First-principles data

1. BaLaRh2In4 (space group #38): r2SCAN ħω_p (intraband, unscreened) 3.42 eV, lowest unscreened intraband plasma energy over electric-field directions 3.20 eV, position of the lowest plasmon resonance 11.41 eV, αs (opaque sample) 46 %, visible light transmission (VLT) through a 10 nm film 24 %, hyperbolic spectral bandwidth Δ(ħω) 0.00 eV
2. KLiYF5 (space group #14): r2SCAN elastic constant C46 -0.4 GPa
3. ScNiSn3 (space group #65): r2SCAN minimum Ni–Sn interatomic distance 2.38 Å, minimum Sc–Sn interatomic distance 3.27 Å
4. Sm2SiO4Te (space group Pbcm): r2SCAN b-axis hole effective mass 0.38 m_0, m*h,a 9.0 m_0, c-axis hole mass mh,c 10 m_0
5. Li2SrPaBr8 (space group #2): r2SCAN+rVV10 shifted to the HSE06 gap index of refraction at 42° to the b-axis for a wavelength of 589 nm 1.74, n(589 nm) at 19° from c 1.76, RI at 589 nm (vibration direction 36° from a) 1.77
6. BaMoO3 (space group #8): r2SCAN+U mean atomic volume 14.6 A^3/atom
7. Cs2PdBr2F4 (space group #139): r2SCAN + SOC valence-band spin splitting 0.00 meV, k-linear spin-splitting coefficient of the valence band 0.00 eV Å, spin splitting of the conduction band 0.00 meV, spin-splitting strength α in the conduction band 0.00 eV Å
8. C24H16N2 (space group #8): r2SCAN+rVV10 electron density-of-states effective mass 9.5 m_0, conduction band effective density of states Nc at 300 K 7.4e+20 per cm³, energy difference between the first and second conduction bands 0.00 eV, density of states effective mass of holes 22 m_0, Nv at 300 K 2.5e+21 per cm³, energy separation between the two highest valence bands 0.06 eV
9. Tb3Pt2Ga9 (space group Immm): r2SCAN absorption cross section per unit volume of a small sphere in water from 400 to 700 nm 12 μm²/μm³, absorption cross section per unit volume of a small sphere in water from 700 to 1350 nm 4.3 μm²/μm³
10. AgCu2O4 (space group #2): r2SCAN shear modulus G 24.4 GPa, tensile modulus 65.6 GPa, Poisson's ratio σ 0.34, ρ_calc 5.74 g/cm3, bulk modulus under hydrostatic loading 41.6 GPa, universal anisotropy factor AU 9.1
11. Cu5Sn2S7 (space group #5): r2SCAN ε2 at 3 eV excluding the intraband (Drude) term 2.8, ε2 at 5 eV excluding the intraband (Drude) term 6.6
12. HfPt6In (space group #123): r2SCAN reflectance at 450 nm 62 %, reflectance at 550 nm 57 %, reflectance at 633 nm 60 %, reflectance at 650 nm 61 %